Computed values

At the a constant relaxation time in r2SCAN with spin-orbit coupling level, CaAuAs (space group F-43m) (temperature: 300) shows an undoped Seebeck coefficient at 300 K of -65 uV/K.